{"formula": "OH-terminated α-cristobalite SiO2(101) bearing 4.9 single Si–OH groups per square nanometer", "case": "surface O atom (bonded to H and Si, and to Hf of the adsorbate; 0.2 Å below the adsorbate-free surface's top heavy atom) beside the adsorbed product of the step B-O-H* + Hf(NMe2)4 → B-O-Hf(NMe2)3* + HNMe2 (earlier: BCl3 binds at O-H and loses Cl as HCl, then H2O replaces the grafted group's Cl with OH, releasing HCl (twice)), surface concentration Γ = 0.61 nm⁻²", "xc": "r2SCAN ΔSCF on r2SCAN+rVV10 geometries", "remark": "its lab check passed, but had no case like this; the product may have lower forms", "core-level O 1s binding energy (from the vacuum level of the adsorbate-free surface, calibrated to one measured line) [eV]": 538.67, "core-level O 1s binding-energy shift (relative to the substrate's own line) [eV]": 0.70, "initial-state part of the O 1s shift (relative to the substrate's own line) [eV]": 0.74, "final-state (screening) part of the O 1s shift (relative to the substrate's own line) [eV]": -0.04}
{"formula": "bare amorphous Al2O3", "case": "surface O atom (bonded to 2 Al, and to Hf of the adsorbate; 0.2 Å above the adsorbate-free surface's top heavy atom; one of 2 alike) beside intact adsorbed HfCl4, coverage 0.90 per nm²", "xc": "PBEsol ΔSCF on r2SCAN+rVV10 geometries", "remark": "its lab check passed, but had no case like this; one small patch, and a learned potential made the glass; at best metastable, as a reacted form is lower", "core-level O 1s binding energy (from the vacuum level of the adsorbate-free surface, calibrated to one measured line) [eV]": 536.82, "core-level O 1s binding-energy shift (relative to the substrate's own line) [eV]": -0.07}
{"formula": "bare amorphous InGaZnO4 substrate", "case": "surface O atom (bonded to 2 Ga, and to Hf of the adsorbate; 0.2 Å below the adsorbate-free surface's top heavy atom) beside intact adsorbed HfCp(NMe2)3, surface concentration Γ = 0.86 nm⁻²", "xc": "PBEsol ΔSCF on r2SCAN+rVV10 geometries", "remark": "its lab check passed, but had no case like this; one small patch, and a learned potential made the glass", "core-level O 1s binding energy (from the vacuum level of the adsorbate-free surface, calibrated to one measured line) [eV]": 536.01, "core-level O 1s binding-energy shift (relative to the substrate's own line) [eV]": -0.08}
{"formula": "clean m-WO3(001)", "case": "surface O atom (bonded to 2 W; 2.2 Å below the surface's top heavy atom; one of 8 alike)", "xc": "r2SCAN ΔSCF on r2SCAN+rVV10 geometries", "remark": "its lab check passed, but had no case like this", "core-level O 1s binding energy (from the vacuum level, calibrated to one measured line) [eV]": 537.04, "core-level O 1s binding-energy shift (relative to the substrate's own line) [eV]": 0.10, "initial-state part of the O 1s shift (relative to the substrate's own line) [eV]": -0.10, "final-state (screening) part of the O 1s shift (relative to the substrate's own line) [eV]": 0.20}
{"formula": "hydroxylated (001) face of anatase-phase TiO2 bearing 4.7 terminal OH groups per square nanometer", "case": "surface O atom (bonded to Ti, and to Ti of the adsorbate; accepting an H bond from O; level with the adsorbate-free surface's top heavy atom) beside the adsorbed product of the step O-H* + Ti(NMe2)4 → O-Ti(NMe2)3* + HNMe2, surface concentration Γ = 0.78 nm⁻²", "xc": "HSE06 ΔSCF on r2SCAN+rVV10 geometries", "remark": "its lab check passed, but had no case like this; the real surface's full reconstruction is left out; the product may have lower forms", "core-level O 1s binding energy (from the vacuum level of the adsorbate-free surface, calibrated to one measured line) [eV]": 535.64, "core-level O 1s binding-energy shift (relative to the substrate's own line) [eV]": -0.11}
{"formula": "pair of Pt(111) electrodes separated by amorphous SiO2", "case": "O atom (bonded to 2 Si at 1.62 to 1.64 Å with an angle of 132°; 3.7 Å into the amorphous SiO2 from the electrode's outer plane) in a stack", "xc": "r2SCAN ΔSCF", "remark": "atoms' shifts narrowly missed their lab check; one small model of the interface; the stack has a lower, rebuilt form; the oxide's binding energies are probably too high", "core-level O 1s binding energy (from the Fermi level, calibrated to one measured line) [eV]": 531.67}
{"formula": "p(2×1)-O/Mo(110) (0.5 ML, threefold hollow)", "case": "surface O atom (bonded to 3 Mo, and to W of the adsorbate; 0.1 Å above the adsorbate-free surface's top heavy atom) beside intact adsorbed WF6, surface concentration Γ = 0.89 nm⁻²", "xc": "PBEsol ΔSCF on r2SCAN+rVV10 geometries", "remark": "its lab check passed, but had no case like this", "core-level O 1s binding energy (from the Fermi level, calibrated to one measured line) [eV]": 531.50}
{"formula": "hydroxylated monoclinic ZrO2(-111), with 4.5 bridging OH per nm²", "case": "surface O atom (bonded to 3 Zr, and to B of the adsorbate; 0.8 Å below the adsorbate-free surface's top heavy atom) beside reacted B2H6 (rearranged), coverage 0.75 per nm²", "xc": "PBEsol ΔSCF on r2SCAN+rVV10 geometries", "remark": "its lab check passed, but had no case like this; other products may be lower", "core-level O 1s binding energy (from the vacuum level of the adsorbate-free surface, calibrated to one measured line) [eV]": 536.07, "core-level O 1s binding-energy shift (relative to the substrate's own line) [eV]": 1.24}
{"formula": "bare monoclinic HfO2(-111)", "case": "O atom (bonded to 2 H, and to Hf of the surface; donating an H bond to O) of intact adsorbed H2O, coverage 0.76 per nm²", "xc": "PBEsol ΔSCF on r2SCAN+rVV10 geometries", "remark": "its lab check passed, but had no case like this; at best metastable, as a reacted form is lower", "core-level O 1s binding energy (from the vacuum level of the adsorbate-free surface, calibrated to one measured line) [eV]": 538.17, "core-level O 1s binding-energy shift (relative to the substrate's own line) [eV]": 2.52}
{"formula": "amorphous Al2O3 between W(110) electrodes with 6.2 more O per nm²", "case": "O atom (bonded to 3 Al at 1.78 to 1.91 Å; 3.7 Å into the amorphous Al2O3 from the electrode's outer plane) in a stack", "xc": "LAK ΔSCF on r2SCAN geometries", "remark": "atoms' shifts narrowly missed their lab check; one small model of the interface; the stack has a lower, rebuilt form; the oxide's binding energies are probably too high", "core-level O 1s binding energy (from the Fermi level, calibrated to one measured line) [eV]": 531.66}
{"formula": "bare W(110)", "case": "O atom (in C2H4O; bonded to H and C, and to W of the surface) of reacted acetic acid (split into C2H4O (on W) and O (on W)), coverage 0.88 per nm²", "xc": "PBEsol ΔSCF on r2SCAN+rVV10 geometries", "remark": "its lab check passed, but had no case like this; other products may be lower", "core-level O 1s binding energy (from the Fermi level, calibrated to one measured line) [eV]": 532.95}
{"formula": "(2×2)-O_fcc/Ir(111) at θ_O = 0.25", "case": "surface O atom (bonded to H, and to Si of the adsorbate; 1.8 Å above the adsorbate-free surface's top heavy atom) beside reacted SiH3Cl (split into ClSi (on Ir and O), 2 × H (on Ir) and OH (with O from the slab, with no bond to the surface)), surface concentration Γ = 0.98 nm⁻²", "xc": "RPBE ΔSCF on r2SCAN+rVV10 geometries", "remark": "its lab check passed, but had no case like this; other products may be lower", "core-level O 1s binding energy (from the Fermi level, calibrated to one measured line) [eV]": 531.33}
{"formula": "bare RuAl(110)", "case": "O atom (in C5MoO5; bonded to C, and to Ru of the surface; one of 2 alike) of reacted Mo(CO)6 (split into C5MoO5 (on Al and Ru) and CO (on Al and Ru)), coverage 1.00 per nm²", "xc": "r2SCAN ΔSCF on r2SCAN+rVV10 geometries", "remark": "its lab check passed, but had no case like this; other products may be lower", "core-level O 1s binding energy (from the Fermi level, calibrated to one measured line) [eV]": 530.76}
{"formula": "dimerized Si(100) (2×1) with a monolayer of Cl, one on each dimer atom", "case": "O atom (in C2H4O; bonded to C, and to Si of the surface) of reacted MeCHO (inserted into a surface Si-Si bond), surface concentration Γ = 0.85 nm⁻²", "xc": "r2SCAN ΔSCF on r2SCAN+rVV10 geometries", "remark": "other products may be lower", "core-level O 1s binding energy (from the vacuum level of the adsorbate-free surface, calibrated to one measured line) [eV]": 537.18}
{"formula": "Ru(0001), with a quarter layer of O in hcp hollows (2×2)", "case": "surface O atom (bonded to 3 Ru, and to Mo of the adsorbate; 0.3 Å above the adsorbate-free surface's top heavy atom) beside intact adsorbed MoO2Cl2, coverage 0.99 per nm²", "xc": "RPBE ΔSCF on r2SCAN+rVV10 geometries", "remark": "its lab check passed, but had no case like this; at best metastable, as a reacted form is lower", "core-level O 1s binding energy (from the Fermi level, calibrated to one measured line) [eV]": 530.57}
{"formula": "pair of Ru(0001) electrodes separated by amorphous HfO2", "case": "O atom (bonded to 3 Hf at 2.04 to 2.23 Å; 5.2 Å into the amorphous HfO2 from the electrode's outer plane) in a stack", "xc": "LAK ΔSCF on r2SCAN geometries", "remark": "atoms' shifts narrowly missed their lab check; one small model of the interface; the stack has a lower, rebuilt form; the oxide's binding energies are probably too high", "core-level O 1s binding energy (from the Fermi level, calibrated to one measured line) [eV]": 529.99}
{"formula": "HfO2-on-SiO2 dielectric stack on the (001) surface of silicon", "case": "mean line of the regular O atoms inside the amorphous SiO2 on the channel's lower face in a stack", "xc": "HSE06 ΔSCF", "remark": "one small model of the interface; includes this model's interface dipole", "core-level O 1s binding energy (from the valence band maximum of Si, calibrated to one measured line) [eV]": 532.02}
{"formula": "bare TiN(100) surface", "case": "O atom (in CHO2; bonded to C, and to Ti of the surface; one of 2 alike) of reacted HCOOH (split into CHO2 (on Ti) and H (on N)), surface concentration Γ = 0.86 nm⁻²", "xc": "r2SCAN ΔSCF on r2SCAN+rVV10 geometries", "remark": "its lab check passed, but had no case like this; other products may be lower", "core-level O 1s binding energy (from the Fermi level, calibrated to one measured line) [eV]": 532.24}
{"formula": "hydroxylated (111)-oriented slab of bixbyite In2O3 with 3.4 bridged OH groups per nm²", "case": "surface O atom (bonded to In, and to Mo of the adsorbate; 0.8 Å above the adsorbate-free surface's top heavy atom) beside the adsorbed product of the step O-H* + MoO2Cl2 → O-MoO2Cl* + HCl, surface concentration Γ = 0.56 nm⁻²", "xc": "HSE06 ΔSCF on r2SCAN+rVV10 geometries", "remark": "its lab check passed, but had no case like this; the product may have lower forms; less sure, as electrons probably drifted into a level that the hole pulls down", "core-level O 1s binding energy (from the vacuum level of the adsorbate-free surface, calibrated to one measured line) [eV]": 536.03, "core-level O 1s binding-energy shift (relative to the substrate's own line) [eV]": 2.21}